First-principles data

CeCoSb₂ (No. 129), FM configuration by LDA → net moment 0.21 μB/atom
Hf₂FeIr₂NiAl₂ (No. 115) by PET-OMat-S (machine-learned potential) → shear modulus (Hill average) 68.64 GPa, Young's modulus (Hill average) 183.7 GPa, elastic constant C11 291.0 GPa, elastic constant C12 118.2 GPa, elastic constant C13 156.8 GPa, elastic constant C33 255.2 GPa
Y₆ScBN₈ (No. 10) by r2SCAN0 → computed band gap 2.28 eV
ordered Be₂Hf₀.₂₅Ti₀.₇₅ (No. 69) by PET-MAD-S 1.6 (machine-learned potential) → volume 11.9 Å³/atom
Co₂PtSiO₄ (No. 42) by optB88-vdW (remark: doubtful: it includes the strain energy of another functional's geometry) → energy of formation -1.21 eV/atom
Sc2Se3 (Fddd), -1% biaxial strain in the (001) plane by HSE06 → computed smallest direct gap 1.400 eV, energy relative to the unstrained cell 1.354 meV/atom, mean in-plane stress, positive in tension -1.156 GPa; vs observed: unstrained Sc2Se3 (Fddd): band gap 2.13 eV
CBr₂S₄ (No. 33) by HSE06 (remark: doubtful: it includes the strain energy of another functional's geometry) → energy of formation 0.13 eV/atom
HfTi₅Fe₄Cu₂ (No. 139) by MACE-MPA-0 (machine-learned potential) → bulk modulus 145 GPa
Mg₂GaAl₃O₈ (No. 160) by HSE06 → energy of formation -2.92 eV/atom
Y₂Au₃Si (No. 25), (100) biaxial strain, ε = +0.5% by PBEsol → volume 20.4 Å³/atom
Mn₄N (No. 221), (110) biaxial strain, ε = -1.5% by r2SCAN → density of states within about 0.2 eV of the Fermi level 0.847 states/eV per atom, spin polarisation near the Fermi level -53.48 %, largest spin moment on one atom 3.950 μB; vs observed: unstrained Mn4N (Pm-3m): ordered moment 3.9 μB (for Mn, corner Mn site)
Zr₃TiC₂Pb₂ (No. 156) by WC → energy of formation -0.74 eV/atom